Computed values

| compound | space group | method | result |
|---|---|---|---|
| TaMoRu₃Pt₃ | P6̄m2 | GGA-PBEsol | resistivity at 300 K 20 μΩ cm |
| LaIr2Al3 | P6/mmm | MACE-MPA-0 (machine-learned potential) | shear modulus (Hill average) 57.62 GPa; Young's modulus (Hill average) 149.0 GPa; elastic constant C11 178.6 GPa; elastic constant C12 70.35 GPa; elastic constant C13 91.80 GPa; elastic constant C33 226.8 GPa |
| SnCuGe | F4̄3m | PET-OMat-S (machine-learned potential) | lowest optical phonon at the zone centre (negative if imaginary) 106.4 cm⁻¹ |
| HfTeH₂ | I4mm | r²SCAN | density 8.621 g/cm³; mean distance to the nearest neighbour 2.180 Å; lattice constant a 3.588 Å; lattice constant c 9.218 Å; mean distance from the Te site to its 13 nearest neighbours 2.952 Å |